When the gas-phase oxidative addition CoCp(CO) + HI → CoHCpI(CO) is calculated with collision-limit rate theory on PBE0-D3(BJ)//ωB97X-D3(BJ) (remark: the same calculation in ωB97M-V missed its lab check on rates; no saddle was found, and the real rate may be far lower; needs a change of spin, so may be far slower; may be far slower at low pressure), the upper limit on log10 of the high-pressure limiting rate coefficient in cm³ molecule⁻¹ s⁻¹ for the singlet channel at 100 °C is -9.6, the upper limit on log10 of the high-pressure limiting rate coefficient in cm³ molecule⁻¹ s⁻¹ for the singlet channel at 200 °C is -9.5, the upper limit on log10 of the high-pressure limiting rate coefficient in cm³ molecule⁻¹ s⁻¹ for the singlet channel at 300 °C is -9.5 and the upper limit on log10 of the high-pressure limiting rate coefficient in cm³ molecule⁻¹ s⁻¹ for the singlet channel at 400 °C is -9.5. When an O atom (bonded to 2 In and 2 Ga; 3.42 Å from the defect) at an O vacancy (charge +2; the missing O was bonded to 1 In and 2 Ga; nearest metals In at 2.2 Å, Ga at 2.7 Å, Ga at 2.8 Å, In at 3.3 Å and Ga at 3.5 Å) in amorphous In-Ga-Zn-O (In:Ga:Zn = 1:4:1) is calculated with LAK on r²SCAN geometries (remark: such values missed their lab check; a learned potential made the glass), the NQCC C_Q for ¹⁷O is 1.49 MHz. When Si$_\text{O}$ in orthorhombic ordered Hf$_{0.5}$Zr$_{0.5}$O$_2$ [Cmmm] (site 4g, 1 × Hf + 2 × Zr, mean distance 2.10 Å, all Δμ = 0 relative to the elemental phases) is calculated with DFT-HSE06 (remark: not checked against measurements), the E$_f$(q = +4, E$_F$ = E$_{VBM}$) is -6.58 eV, the E$_f$(q = 0, E$_F$ = E$_{VBM}$) is 10.23 eV, the E$_f$(q = -2, E$_F$ = E$_{VBM}$) is 18.90 eV, the E$_f$(q = -3, E$_F$ = E$_{VBM}$) is 23.62 eV and the E$_f$(q = -4, E$_F$ = E$_{VBM}$) is 28.47 eV. We ran DFT-HSE06 on Cr$_\text{Ga}$ in wurtzite GaN [P6$_3$mc] (spin magnetic moments of 3 and 4 μB in charge states 0 and -1, respectively) and found that its transition level ε(0/-) measured from the VBM is 3.01 eV and its transition level ε(0/-) measured down from the CBM is 0.20 eV. When the reaction Cr(hfac)* + Hhfac(g) → Cr(hfac)2* + H* (on O) at a top Cr atom (originally bonded to 5 O) on pristine Cr$_2$O$_3$(01$\bar{1}$2) surface (surface area of 1.32 nm² per cell) is calculated with RPBE//r²SCAN+rVV10 (remark: not checked against measurements; a state may be metastable; crowded by its periodic images), the reaction energy of the ligand uptake step is -0.28 eV. When tetrakis(tert-butoxo)hafnium adsorbed on a full inhibitor layer of (dimethylamino)trimethylsilane (bound by SiMe3(NMe2) + H* → SiC3H9* + C2H7N; 2.5 per nm²), less one molecule per cell, on amorphous HfO$_2$ film surface with an areal OH density of 6.7/nm² (A = 1.19 nm² per cell) is calculated with ωB97M-V//r²SCAN+rVV10 (remark: not checked against measurements; crowded by its periodic images; one patch of a glass that a learned potential made), the molecular ΔE$_{ads}$ (negative for binding) is -1.43 eV. When H bound to the Zr vacancy in cubic ZrN [Fm$\bar{3}$m] is calculated with DFT-r2SCAN (remark: not checked against measurements), the log10 of the vacancy concentration per host atom required to trap 50% of the H at 100 °C is -9.0, the log10 of the vacancy concentration per host atom required to trap 50% of the H at 400 °C is -5.4 and the log10 of the vacancy concentration per host atom required to trap 50% of the H at 800 °C is -3.8. We ran DFT-r2SCAN on an ordered alloy with Cd substituting for 1 of 8 Al atoms in AlN [P6$_3$mc] (wurtzite-type, uncharged Al$_7$CdN$_8$ cell in space group P3m1, under pure shear stress along [$\bar{1}$2$\bar{1}$0] on (10$\bar{1}$0), remaining stresses relaxed) and found that its true shear stress at a shear strain of 21% is 15.6 GPa, its true shear stress at a shear strain of 24.5% is 15.9 GPa, its true shear stress at a shear strain of 26.2% is 15.6 GPa and its true shear stress at a shear strain of 28% is 14.1 GPa. We ran DFT-r2SCAN on an O atom (bonded to 1 In and 2 Ga; 2.97 Å from the defect) at an O vacancy holding one H (charge -1; as H on metal; the missing O was bonded to 3 In; nearest metals In at 2.0 Å, In at 2.2 Å, In at 2.3 Å, Ga at 3.2 Å and Zn at 3.6 Å) in InGaZnO$_4$ (amorphous, low density, 4.75 g/cm³) (remark: such values missed their lab check; a learned potential made the glass; it may ionize in a larger cell; metals trap two of the electrons, and in HSE06 such forms are almost never as stable as charge +1) and found that its NQCC C_Q for ¹⁷O is 6.51 MHz and its quadrupolar asymmetry is 0.25. We ran B2GP-PLYP-D3(BJ)//ωB97X-D3(BJ) on the reaction Au(OH)(g) + e⁻ → Au⁺(g) + OH(g) + 2e⁻ (remark: not checked against measurements) and found that its thermodynamic energy threshold E$_{thr}$ at 0 K is 11.54 eV. We ran B3LYP-D4/C-PCM on the Si(NHSiH$_3$)$_2$(OH)-NHSiH$_3$ cluster model of silicon nitride at the third transition state of Si–N cleavage by NH$_2$O⁻(aq) (3 further explicit waters, etchant at 1 mol/L, associative path; at this point: Si-N breaks) and found that its Si–N_LG distance (LG: leaving group) is 2.297 Å and its abs(ν$_{imag}$) is 78 1/cm. We ran r²SCAN with half a core hole on the mean spectrum of 8 random O atoms in amorphous In-Ga oxide (In:Ga = 1:1) (defect-free, quenched sample 2, 1 eV broadening, energy scale calibrated to ZnO's measured peak) (remark: not checked against measurements; a learned potential made the glass) and found that its oxygen K-edge photoabsorption cross section at peak 1 of 2 is 0.88 Mb and its O K-edge absorption cross section at the 2nd of 2 peaks is 0.98 Mb. When the [Fe(C$_3$H$_{11}$N$_2$)(OH)(H$_2$O)$_4$]³⁺ complex in water (octahedral, sextet, ligand bound by 1 amine N, protonated at amine N; ligand, in any protonation state: 1,3-diaminopropane) is calculated with B3LYP-D4/C-PCM with no outer waters, the O-H bond distance (most positive H) is 0.972 Å, the zero point energy E$_{ZP}$ is 704.1 kJ/mol and the ligancy of Fe is 6. We ran DFT-r2SCAN on substitutional Cl on the O site in amorphous Ga-Zn-O (Ga:Zn = 1:2) (where the host O had one 1.92 Å bond to Ga and three bonds to Zn of 1.96, 1.99 and 2.09 Å) (remark: a learned potential made the glass; not checked against measurements; one site in one model; includes a lasting rearrangement of the glass) and found that its reaction energy for filling the oxygen vacancy with ½Cl$_2$ (charge state 0 → +1, Fermi level at the CBM, negative if favorable) is -1.96 eV and its reaction energy for filling the oxygen vacancy with ½Cl$_2$ (charge state +2 → +1, Fermi level at the CBM, negative if favorable) is -2.24 eV. We ran DFT-PBEsol on a 3-atom indium cluster supported on hydroxylated α-Al$_2$O$_3$(0001) bearing 15.3 bridging OH per square nanometre (no reaction with the surface) (remark: the same calculation in r2SCAN+rVV10 missed its lab check) and found that its energy of the heaped or upright form less the flat-lying form is -0.02 eV. When gaseous SiF3(NCO) is calculated with PBE0-D3(BJ), the d(Si-F), centre to ligand is 1.564 Å, the d(Si-N), centre to ligand is 1.665 Å, the IAO charge on the central Si is 2.05 e and the net atomic charge of the central silicon atom by Bader partitioning is 3.32 e. We ran r²SCAN on r²SCAN+rVV10 geometries on the 180° wall between polar domains on the (11$\bar{2}$0) plane of wurtzite Al$_{0.750}$In$_{0.250}$N (inversion domain boundary of armchair type, one random atomic arrangement on 240 sites, no configurational averaging) (remark: not checked against measurements) and found that its domain wall formation energy (DWE) is 296 mJ/m² and its mean barrier for sideways motion of the flat domain wall by one step is 290 mJ/m². We ran DFT-HSE06 on the amorphous Al$_2$O$_3$/bixbyite In$_2$O$_3$(001) interface with one nearby In atom replaced by W (in bixbyite In$_2$O$_3$, 3.7 Å from interface 1) (remark: one site in one model; shallow levels aren't counted) and found that its ground-state defect charge q for ε$_F$ at the valence-band maximum of In$_2$O$_3$ (bixbyite) is 3 e and its q$_{stable}$ (E$_F$ = E$_{CBM}$ of bixbyite In$_2$O$_3$) is 2 e. When the dissociation of RhOBr into RhO and Br in the gas phase is calculated with PBE0-D3(BJ)//ωB97X-D3(BJ) (remark: not checked against measurements), the BDE at 0 K is 2.81 eV. When Si$_\text{Ga}$-O$_\text{i}$ in beta-Ga$_2$O$_3$ (charge -1, on the Ga site with 4 O at 1.84 to 1.87 Å, atom: O with 1 Si at 1.70 Å, 2 Ga at 1.90 to 2.02 Å and 1 O at 2.22 Å, part of the defect) is calculated with r²SCAN ΔSCF (remark: such values missed their lab check), the O 1s core-level shift with respect to the site-averaged pristine bulk value is -1.86 eV, the O 1s initial-state CLS vs. site-averaged O in the defect-free host is -2.17 eV and the core-hole screening component of the O 1s XPS chemical shift with respect to the mean over oxygen sites in the defect-free crystal is 0.31 eV. We ran HISS + transition-state theory with a kT/h prefactor on an O vacancy in the near-interface region of crystalline monoclinic ZrO$_2$(001) on amorphous SiO$_2$ (0.2 Å into the monoclinic ZrO2 from interface 1, total charge +1, reaction: H in the O vacancy → the vacancy + H on a nearby anion) (remark: one path at one site in one model; a route with other bond changes is lower; not checked against measurements) and found that its log₁₀ of the forward reaction rate (s⁻¹) including zero-point energy at 125 °C is -19.8, its log₁₀ of the forward reaction rate (s⁻¹) including zero-point energy at 400 °C is -6.2, its log10 k$_r$ (s⁻¹, ZPE-corrected, T = 125 °C) is 5.7 and its log10 k$_r$ (s⁻¹, ZPE-corrected, T = 400 °C) is 8.9. We ran r²SCAN+rVV10 on GaMe3 adsorbed on Co(0001), with a full layer of H in fcc hollows (molecular adsorbate, areal density 1.19 nm⁻²) and found that its q$_{ads}$ (Bader, net) is -0.03 e, its change in surface work function due to the adsorbate is 0.05 eV and its magnitude of the net Hirshfeld spin moment on the adsorbate is 0.00 μ_B. When the reaction cyclo[CH2CH2CH2CH2CH]* → cyclo[CH2CH2CH2CHCH]* + H* on Si-terminated hexagonal MoSi2(10-11) is calculated with rev-vdW-DF2 (remark: this method missed its lab check), the activation energy from the adsorbed reactant is 1.33 eV. When gaseous HfF4(CO) (name: carbonyltetrafluorohafnium) is calculated with ωB97M-V//ωB97X-D3(BJ) (remark: DFT may falsely share the charge between the ion's pieces), the E⁺(R$_{cation}$) − E⁺(R$_{neutral}$) for a cation made of weakly interacting fragments is -1.71 eV. When the gas-phase dissociative electron attachment e⁻ + SiH2Et → SiH2⁻ + C2H5 is calculated with r²SCAN-D4//ωB97X-D3(BJ) (remark: not checked against measurements), the thermodynamic energy threshold E$_{thr}$ at 0 K is 1.34 eV. We ran ωB97M-V/SMD//B3LYP-D4 with 12 explicit outer waters on the aqueous species Cr(C$_2$H$_3$O$_2$)(H$_2$O)$_5$²⁺ (octahedral, quartet, ligand bound by 1 carboxyl O; ligand, in any protonation state: acetate) and found that its total IAO charge on the outer water molecules is 0.74 e. When decohesion at a (111) layer of interstitial hydrogen atoms in cubic Si [Fd$\bar{3}$m] (H coverage 1.95 atoms nm⁻² or 1 per 4 primitive 1×1 cells, no net cell charge, cleavage through a 2.36 Å interlayer gap, H on the relaxed free surface after separation) is calculated with DFT-r2SCAN (remark: may be of another magnetic state), the partial charge on hydrogen from Bader analysis is -0.63 e, the d$_{min}$(H-Si) is 1.491 Å, the signed perpendicular distance Δz of H above the outermost atom of the host is 1.49 Å and the local magnetic moment on H is 0.00 μ_B. When the reaction CH3CH* → CH2CH* + H* on Si-terminated Mo3Si(110) is calculated with rev-vdW-DF2 (remark: not checked against measurements), the Δ$_r$E for separately adsorbed species is 0.22 eV. We ran rev-vdW-DF2//r²SCAN+rVV10 on the reaction H2 → H* + H* on bare Pt(111) slab (A = 1.07 nm² per cell) (remark: not checked against measurements; its electronic state is in doubt) and found that its adsorbed-product state energy with respect to the isolated reactants is -0.78 eV. When a C atom (in C12H27HfO3; bonded to 3 H and C; one of 9 alike) of the adsorbed product of the step N-H* + Hf(OtBu)4 → N-Hf(OtBu)3* + tBuOH on β-Si3N4(0001) with 6.0 NH2 and 6.0 NH per nm² (coverage 0.67 per nm²) is calculated with PBEsol ΔSCF on r²SCAN+rVV10 geometries (remark: not checked against measurements; the product may have lower forms), the core-level C 1s binding-energy shift (relative to C bonded to 3 H and C in gaseous Hf(OtBu)4) is -1.11 eV. When gaseous IrO(OH) (name: hydroxooxoiridium) is calculated with ωB97M-V//ωB97X-D3(BJ), the spin degeneracy of the electronic ground state is 1. When the gas-phase dissociative ionization e⁻ + Mg(OH)(OMe) → Mg(OH) + OCH3⁺ (rearranged) + 2 e⁻ is calculated with r²SCAN-D4//ωB97X-D3(BJ) (remark: not checked against measurements), the thermodynamic energy threshold E$_{thr}$ at 0 K is 11.21 eV.